Computed values

crystal	symmetry	system	functional	shortest Zr–As bond length, q = +1 [angstrom]	magnitude of the Zr displacement from its lattice site for defect charge +1 [angstrom]	shortest Zr–As bond length, q = 0 [angstrom]	magnitude of the Zr displacement from its lattice site for defect charge 0 [angstrom]
ordered AlSb0.125As0.875	F-43m	zirconium replacing aluminum, ordered alloy, 16e site, CN = 4 (As), mean bond 2.48 Å	HSE06	2.61	0.07	2.63	0.03